Computed values

the reaction SiH* → H* + Si* on Mo(110) precovered with 7.1 SiCl per nm², 1.12 nm² cell | RPBE//rev-vdW-DF2 (remark: not checked against measurements) | ΔE$_{rxn}$ (species adsorbed separately) 0.78 eV
Ru(0001) surface with a monolayer of hydrogen adsorbed at fcc hollow sites, Hf atom (in C11H24HfN3, which has no bond to the surface; bonded to 3 N and 5 C) of reacted HfCp(NMe2)3 (turned into C11H24HfN3 (with H from the slab, with no bond to the surface)), surface concentration Γ = 0.99 nm⁻² | r2SCAN+rVV10 (remark: other products may be lower) | minimum bond distance r$_{min}$(Hf–N) 1.99 Å | longest Hf–N bond 2.31 Å | minimum bond distance r$_{min}$(Hf–C) 2.47 Å | longest Hf–C bond 2.52 Å | vertical distance above the highest heavy atom of the adsorbate-free surface 4.7 Å
CH$_{3}$CH$_{2}$CH$_{2}$CH$_{2}$ surface species on a RuAl(100) slab with aluminum termination | r2SCAN+rVV10//rev-vdW-DF2 (remark: the same calculation in rev-vdW-DF2 missed its lab check) | formation energy referenced to gas-phase CH$_{4}$ and H$_{2}$ 2.26 eV
Hf$_{2}$Si$_{2}$O$_{5}$N$_{2}$ in the amorphous state, reaction Hf-N + H2O → Hf-OH + H-N of one molecule with one Hf-N bond, at one 2.17 Å bond picked as typical, with the attacked Hf bonded to 3 N and 5 O, and the leaving N to 1 Si and 3 Hf at angles of 90°, 109° and 125° to the bond, with the molecule beside it, before it reacts | r2SCAN+rVV10 (remark: a learned potential made the glass; other bonds change too) | QTAIM charge of the attacked Hf center 2.54 e | AIM charge on the departing nitrogen atom -1.96 e | partial charge (Bader) on the molecule's O -1.36 e | Bader charge of the transferred hydrogen 0.64 e
Cu (Fm-3m), S on Cu's site at the top of the slip by 1/6[11-2] on (111) | PBEsol on r2SCAN geometries (remark: not checked against measurements) | E$_{seg}$ at the site nearest the fault plane, negative for binding -0.179 eV
BaMg4Ge3 (P4/mmm), r2SCAN structure | LAK (remark: its Fermi surface is small, so slight doping could change this greatly) | resistivity–mean free path product for transport along a, constant-λ approximation 349 ×10⁻¹⁶ Ω m² | resistivity–mean free path product for transport along c, constant-λ approximation 529 ×10⁻¹⁶ Ω m² | resistivity-mean free path product ρλ in the constant-λ approximation (from the orientationally averaged conductivity) 393 ×10⁻¹⁶ Ω m²
V_O defect in a stack of a-SiO$_{2}$ sandwiched between TiN(001) electrodes, with added O at an areal density of 1.7 nm⁻², at interface 1, 2.0 Å away from the last atomic plane of the electrode, bonded to 2×Si and 1×Ti, 8.6×10¹³ cm⁻² | DFT (PBEsol) (remark: one site in one model) | electron transfer to the electrode from the defect (QTAIM/Bader), number of electrons 0.05
the gas-phase reaction Zr(iPr)4 → ZrH(iPr)3 + propene | r2SCAN-D4//ωB97M-V (remark: not checked against measurements; the saddle lies below the separated products) | ΔH‡ (298 K), one step 96.9 kJ mol⁻¹
free pair of neutral silver and barium atoms, barium projectile, silver target at rest, energies in the laboratory system, classical scattering by the repulsive branch of the lowest state identified | scalar-relativistic r2SCAN (remark: not checked against measurements) | nuclear stopping cross section at 227 eV 605 eV Å² | nuclear stopping cross section at 682 eV 1190 eV Å² | nuclear stopping cross section at 2273 eV 2300 eV Å² | nuclear stopping cross section at 6819 eV 3720 eV Å²
bare Ru(0001) versus amorphous SiO2 with 4.1 OH per nm², initial uptake of tricarbonyl(trimethylenemethane)ruthenium after the inhibitor acetic acid (100 Pa; a layer with a one-molecule gap in each cell wherever it stays), precursor at 10 Pa | transition-state theory on rev-vdW-DF2//r2SCAN+rVV10 (no better than guessing on published processes) (remark: this method missed its lab check on sticking probabilities; first steps on ideal surfaces, not a film's selectivity; one patch of a glass that a learned potential made; the limits are for a further step that takes 1 s or no time; the reference surface relaxed to a lower form; the slab has a lower form; this approach missed its lab check on selectivity; uptake on Ru(0001) is rough) | lower bound on the base-10 logarithm of the uptake rate on Ru(0001) relative to SiO$_{2}$ at 150 °C -11.7 | upper bound of log_10(r_Ru(0001)/r_SiO$_{2}$), r = uptake rate, at 150 °C -10.2
amorphous InGaZnO4 of low density (4.75 g/cm³), Ga atom (neighbours O at 1.81, 1.82 and 1.87 Å; nearest metal In at 2.81 Å; 1.85 Å from the defect) with the most spin in its sphere at an O vacancy (charge +1; the missing O was bonded to 2 In and 1 Ga; nearest metals Ga at 1.8 Å, In at 2.1 Å, Zn at 3.3 Å, In at 3.5 Å and In at 3.7 Å) | LAK on r2SCAN geometries (remark: not checked against measurements; a learned potential made the glass; the isotropic part lacks core polarization; this form is never the stable one in HSE06) | ⁶⁹Ga Fermi-contact hyperfine constant 1015 MHz | gallium-69 principal hyperfine value of least magnitude 957 MHz | intermediate-magnitude principal value of the ⁶⁹Ga hyperfine tensor 958 MHz | largest-magnitude principal component of the gallium-69 hyperfine interaction 1129 MHz
gas-phase reaction MoO2Cl2(NHMe2) → MoO2Cl2 + HNMe2 | ωB97M(2)//PBE0-D3(BJ) (remark: this method missed its lab check) | enthalpy of bond dissociation at 298 K 95.8 kJ mol⁻¹
rock-salt LaSb, r2SCAN-relaxed structure | r2SCAN with spin–orbit coupling + Boltzmann transport with a constant relaxation time (remark: the same calculation in r2SCAN missed its lab check on Hall coefficients for a constant mean free path; without dispersion, so weakly bound layers or chains may lie too far apart; its Fermi surface is small, so slight doping could change this greatly) | initial slope dρ_H/dB of the ordinary Hall resistivity at 295 K (negative if electron-like) -91.2 ×10⁻¹⁰ m³/C
a-HfO$_{2}$ (6.7 OH/nm²), reaction O-H* + Hf(MeCp)2Me2 → O-Hf(MeCp)Me2* + MeCpH (Hf(MeCp)2Me2 = dimethylbis(methylcyclopentadienyl)hafnium) at a full inhibitor layer of aniline (bound by aniline + OH* → C6H6N* + H2O; 4.2 per nm²), less one molecule per cell,, cell footprint 1.19 nm², gas pressure set to 10 Pa | transition-state theory on r2SCAN+rVV10 (remark: not checked against measurements; a surface atom is drawn up, over an unknown barrier; an unconfirmed saddle; one patch of a glass that a learned potential made; with estimated vibrations) | log10 of the prefactor of the reaction from the adsorbed state in s⁻¹ at 250 °C 11.9 | common logarithm of the forward reaction rate coefficient (per second, from the adsorbed state) at 250 °C -17.2
CH$_{3}$C(CH$_{3}$)N(ads) → CH$_{3}$C(CH$_{2}$)N(ads) + H(ads) on Al-terminated θ-phase CuAl$_{2}$(001) | optB88-vdW//rev-vdW-DF2 (remark: not checked against measurements) | ΔE$_{rxn}$ (species adsorbed separately) 0.16 eV
β-SiC, Se dopant on a C site, net charge +2 per defect, number density 1 x 10^20/cm^3, scattering by free charge carriers excluded | HSE06 (partly with r2SCAN force constants) + T-matrix and Boltzmann transport (remark: the same calculation in r2SCAN missed its lab check on dopants that give free carriers; the defect's scattering is probably a little low) | mean phonon-defect scattering rate τ⁻¹ at a frequency of 2 THz 0.52 ns⁻¹ | mean phonon-defect scattering rate τ⁻¹ at a frequency of 3 THz 4.1 ns⁻¹ | mean phonon-defect scattering rate τ⁻¹ at a frequency of 4 THz 31 ns⁻¹ | mean phonon-defect scattering rate τ⁻¹ at a frequency of 6 THz 280 ns⁻¹ | mean phonon-defect scattering rate τ⁻¹ at a frequency of 8 THz 100 ns⁻¹ | mean phonon-defect scattering rate τ⁻¹ at a frequency of 12 THz 100 ns⁻¹
a-InGaZnO (In:Ga:Zn = 3:1:2), O atom (bonded to 3 In; 3.27 Å from the defect) at an O vacancy holding one H (charge -1; as H on metal; the missing O was bonded to 3 In and 1 Zn; nearest metals In at 1.7 Å, In at 2.1 Å, In at 2.5 Å, In at 2.7 Å and Zn at 3.7 Å) | r2SCAN meta-GGA (remark: not checked against measurements; a learned potential made the glass; it may ionize in a larger cell; metals trap two of the electrons, and in HSE06 such forms are almost never as stable as charge +1; without the cell's charged background, about 0.2 eV higher per unit of positive charge; with the core hole its sign may differ) | initial-state O 1s binding energy relative to the average for oxygen in the defect-free film -0.76 eV | initial-state O 1s core-level binding energy shift relative to the same atom in the defect-free structure -0.10 eV
reaction Ru(cyclo[CCHCHCHCH])* → Ru* + cyclo[CCHCHCHCH]* on Ru/Si-terminated CsCl-type RuSi(110) | harmonic transition-state theory on r2SCAN+rVV10//rev-vdW-DF2 (remark: the same calculation in rev-vdW-DF2 missed its lab check on barriers; no saddle, and the path may rise further) | 200 °C forward rate constant, log10(k/s⁻¹) -5.2 | 300 °C forward rate constant, log10(k/s⁻¹) -1.9 | 400 °C forward rate constant, log10(k/s⁻¹) 0.4 | log10 k$_{b}$ (s⁻¹ per site, unit coverages) at 300 °C 7.6
gas-phase dissociative ionization e⁻ + MoCpCl(CO)2 → MoCl(CO)2⁺ + Cp + 2 e⁻ | r2SCAN-D4//ωB97X-D3(BJ) (remark: not checked against measurements; a ground state's spin is unsure) | 0 K thermochemical threshold energy 11.79 eV
Cl-terminated Si(110), reaction GeH2(g) + Cl* → GeH2Cl* (insertion in a surface bond) at a surface Si atom, surface cell area 1.25 nm² | ωB97M-V//r2SCAN+rVV10 (remark: not checked against measurements; includes the strain of a crowded layer) | activation barrier from the adsorbed state 0.72 eV | apparent barrier referenced to separated reactants 0.31 eV | reverse activation barrier E$_{a}$(rev) 0.49 eV | overall energy barrier (largest rise from any state to a later one) 0.72 eV
Si3≡C• dangling bond near the SiO$_{2}$/4H-SiC polar-face interfaces, model 4, 0.8 Å into the 4H-SiC from interface 2, the C face, (000-1), of 4H-SiC against SiO2, total charge 0, reaction: C• + H2 → C-H + H | r2SCAN meta-GGA (remark: one path at one site in one model; the same calculation in HSE06 missed its lab check) | initial-state energy relative to the isolated neutral dangling bond and gas-phase H$_{2}$ 0.63 eV | energy of the transition state with respect to the neutral dangling bond plus free H$_{2}$ 0.75 eV | asymptotic reaction energy (separated reactants to separated products) 0.34 eV
the gas-phase ion-pair formation e⁻ + As(NMe2)3 → As(NMe2)2⁺ + NMe2⁻ + e⁻ | ωB97M-V//ωB97X-D3(BJ) (remark: not checked against measurements) | 0 K thermochemical threshold energy 7.82 eV
gaseous CrI3, name: chromium triiodide | ωB97M-V//ωB97X-D3(BJ) (remark: not checked against measurements; spin-contaminated; probably a little low, as the bonds to iodine come out too short) | E(neutral) − E(anion) at the anion's equilibrium geometry 4.52 eV
nitrogen substituting for oxygen in amorphous indium gallium oxide with In:Ga = 3:1, at the oxygen site with four indium nearest neighbours at 2.13, 2.21, 2.31 and 2.64 Å prior to defect formation | HSE06 hybrid DFT (remark: a learned potential made the glass; not checked against measurements, and a related check on crystals missed; a single hole may be bound too weakly; one site in one model) | correlation energy U 0.56 eV
CHCHCHC* dissociation into CHCHC* and CH* on Ir(111) | RPBE//rev-vdW-DF2 (remark: not checked against measurements) | ΔE$_{rxn}$ (species adsorbed separately) -0.19 eV
wz-AlN:Be,Ge with 8.33% Be and 8.33% Ge as percentages of all cation sites, relaxed lattice parameters and positions (zero stress), one Al$_{40}$Be$_{4}$Ge$_{4}$N$_{48}$ SQS, no configurational averaging | r2SCAN meta-GGA (remark: the same calculation in r2SCAN+rVV10 missed its lab check) | basal-plane high-frequency permittivity ε$_{∞}$,11, 3 ∥ c 4.32 | optical dielectric constant along the c-axis 4.54
gaseous CHCl=CHCl, name: (Z)-1,2-dichloroethylene | B2GP-PLYP-D3(BJ)//ωB97X-D3(BJ) | IE_v 9.70 eV
a-InGaZnO (In:Ga:Zn = 5:1:3), In atom (neighbours O at 2.06, 2.09, 2.13, 2.19 and 2.34 Å; nearest metal Zn at 3.13 Å; 4.54 Å from the defect) at an O vacancy (charge +1; the missing O was bonded to 2 In and 2 Zn; nearest metals Zn at 2.0 Å, Zn at 2.0 Å, In at 2.5 Å, In at 2.7 Å and Zn at 2.8 Å) | r2SCAN meta-GGA (remark: not checked against measurements; a learned potential made the glass; it may ionize in a larger cell; this method's Ga and In couplings were 30 to 70% too small in two measured radicals; the isotropic part lacks core polarization; this form is never the stable one in HSE06) | isotropic hyperfine constant A$_{iso}$ of ¹¹⁵In 129 MHz | smallest-magnitude principal value of the ¹¹⁵In hyperfine tensor 128 MHz | intermediate-magnitude principal value of the ¹¹⁵In hyperfine tensor 128 MHz | largest-magnitude principal value of the ¹¹⁵In hyperfine tensor 132 MHz
Al(CH$_{3}$CH(CH$_{2}$)CH$_{3}$)(Me-amd) dissociation to Al(CH$_{3}$CH(CH$_{2}$)CH$_{3}$) + Me-amd on Al$_{3}$Sc(111) (Al/Sc-terminated, all species adsorbed), Me-amd: N,N'-dimethylacetamidinate | r2SCAN+rVV10//rev-vdW-DF2 (remark: this method puts whole depositions too far uphill) | ΔE$_{rxn}$ (species adsorbed separately) -0.02 eV
SiOCH model surface of methylated a-SiO$_{2}$ (2.8 Si-CH$_{3}$/nm², 1.4 OH/nm²), methoxo(methyl)bis(methylcyclopentadienyl)hafnium adsorbed, cell footprint 1.45 nm², gas pressure set to 10 Pa | transition-state theory on HSE06-D3(BJ)//r2SCAN+rVV10 (remark: not checked against measurements; one patch of a glass that a learned potential made; the slab may have a lower form) | log₁₀ of the equilibrium fractional surface coverage of the undissociated molecule at 250 °C, reactions excluded -5.7
amorphous In-Zn oxide (In:Zn = 1:1), In atom (neighbours O at 2.15, 2.19, 2.21, 2.22, 2.36 and 2.40 Å; nearest metal In at 3.22 Å; 3.24 Å from the defect) at interstitial H (charge 0; as H on metal; nearest metals Zn at 1.7 Å, Zn at 1.9 Å, Zn at 2.5 Å, Zn at 3.1 Å and Zn at 3.1 Å) | HSE06 on r2SCAN geometries (remark: a learned potential made the glass; the structure isn't a minimum in HSE06; this method's Ga and In couplings were 30 to 70% too small in two measured radicals; the isotropic part lacks core polarization; this form is never the stable one in HSE06) | isotropic hyperfine constant A$_{iso}$ of ¹¹⁵In -26.9 MHz | smallest-magnitude principal value of the ¹¹⁵In hyperfine tensor -26.3 MHz | intermediate-magnitude principal value of the ¹¹⁵In hyperfine tensor -26.7 MHz | largest-magnitude principal value of the ¹¹⁵In hyperfine tensor -27.6 MHz
GaN, H–N complex ($\mathrm{H_{i}}$–$\mathrm{N_{i}}$), most stable geometry for each charge state | DD-r2SCAN (remark: not checked against measurements) | relaxation volume in charge state 0 13.4 Å³ | strain derivative of the formation energy in charge state 0 under tensile biaxial strain in the (001) plane -302 meV/% | lowest slope of formation energy vs. tensile strain among defect orientations, uniaxial stress along [100], charge 0 -142 meV/% | highest slope of formation energy vs. tensile strain among defect orientations, uniaxial stress along [100], charge 0 -29 meV/%